Computed values

r2SCAN on r2SCAN+rVV10 geometries predicts that a surface Ru atom (bonded to H and 9 Ru, and to P of the adsorbate; 0.1 Å above the adsorbate-free surface's top heavy atom; one of 3 alike) beside reacted PH3 (split into P (on Ru) and 3 × H (on Ru)) on pristine Ru(0001) (θ = 0.99 nm⁻²) (remark: other products may be lower) has a net Bader charge of the ruthenium atom in the ground state of 0.03 e and a Bader charge of Ru with the core hole (hole charge included) of -0.29 e.